First-principles data

Formula, Case, Functional, Remark, Result
a-HfO₂ with a surface OH coverage of 6.7 per nm², "reaction O-H* + HfCp(NMe2)3 → O-Hf(C5H5)(NMe2)2* + HNMe2 (HfCp(NMe2)3 = (cyclopentadienyl)tris(dimethylamido)hafnium) at a full inhibitor layer of 1-hexyne (bound by BuCCH + OH* → C6H9* + H2O; 5.0 per nm²), less one molecule per cell,, surface cell area 1.19 nm², p = 10 Pa", transition-state theory on rev-vdW-DF2//r²SCAN+rVV10, "not checked against measurements; from a constrained structure, not a true saddle; one patch of a glass that a learned potential made; the final products' energy is unknown; with estimated vibrations", "log10 of the net rate per site in s⁻¹, ignoring competing reactions (150 °C) -43.9; log10 of the net rate per site in s⁻¹, ignoring competing reactions (250 °C) -36.9; log10 of the net rate per site in s⁻¹, ignoring competing reactions (350 °C) -32.1"
methyl-functionalized amorphous SiO₂ (model of SiOCH) with 2.8 Si-CH₃/nm² and 1.4 OH/nm², "reaction O-[C3H9Si]* + SiH(NMe2)3 → O-SiH(NMe2)2* + [C3H9Si]NMe2 (SiH(NMe2)3 = tris(dimethylamino)silane) at a full inhibitor layer of (dimethylamino)trimethylsilane (bound by SiMe3(NMe2) + H* → SiC3H9* + C2H7N; 0.7 per nm²), 1.45 nm² surface unit cell", ωB97M-V//r²SCAN+rVV10, "not checked against measurements; from a constrained structure, not a true saddle; one patch of a glass that a learned potential made; the slab may have a lower form", transition-state energy (relative to the separated reactants) 0.91 eV; activation barrier (from the adsorbed state) 1.75 eV
bare TiN(100), "reaction [C2H5S2]* + Ru(tmm)(CO)3 → [C2H5S2]Ru(tmm)(CO)2* + CO (Ru(tmm)(CO)3 = tricarbonyl(trimethylenemethane)ruthenium) at a full inhibitor layer of 1,2-ethanedithiol (bound by ethanedithiol → C2H5S2* + ½ H2; 3.4 per nm²), less one molecule per cell,, 1.78 nm² cell, gas at 10 Pa", transition-state theory on optB88-vdW//r²SCAN+rVV10, not checked against measurements; a higher saddle may lie on the way; an unconfirmed saddle; other bonds change too; the reference layer relaxed to a lower form; with estimated vibrations, "log10 of the net rate per site in s⁻¹, ignoring competing reactions (150 °C) -10.0; log10 of the net rate per site in s⁻¹, ignoring competing reactions (250 °C) -8.6; log10 of the net rate per site in s⁻¹, ignoring competing reactions (350 °C) -7.6"
clean (0001) facet of Ru, "reaction Hf(OtBu)4 → C16H35HfO4* + H* (by C-H scission; Hf(OtBu)4 = tetrakis(tert-butoxo)hafnium) at a full inhibitor layer of (dimethylamino)trimethylsilane (bound by SiMe3(NMe2) → SiC5H14N* + ½ H2; 1.9 per nm²), 1.57 nm² surface unit cell", optB88-vdW//r²SCAN+rVV10, "not checked against measurements; an unconfirmed saddle; the inhibitors move aside, over an unknown barrier", activation barrier (from the adsorbed state) 1.31 eV
bare Cu(111), "reaction Ta(NtBu)(NMe2)3 → Ta(NtBu)(NMe2)2* + NMe2* (Ta(NtBu)(NMe2)3 = (tert-butylimido)tris(dimethylamido)tantalum), 1.48 nm² cell", rev-vdW-DF2//r²SCAN+rVV10, r2SCAN+rVV10 missed its lab check on barriers, activation barrier (from the adsorbed state) 0.64 eV; transition-state energy (relative to the separated reactants) -0.77 eV
clean (110) facet of W, "reaction Hf(NEtMe)4 → Hf(NEtMe)3* + NEtMe* (Hf(NEtMe)4 = tetrakis(ethylmethylamido)hafnium) at a full inhibitor layer of aniline (bound by aniline → C6H6N* + ½ H2; 2.7 per nm²), surface cell area 1.48 nm², p = 10 Pa", transition-state theory on optB88-vdW//r²SCAN+rVV10, "not checked against measurements; from a constrained structure, not a true saddle; the inhibitors move aside, over an unknown barrier; with estimated vibrations", log10 of the rate constant of the reaction from the adsorbed state in s⁻¹ (250 °C) -22.4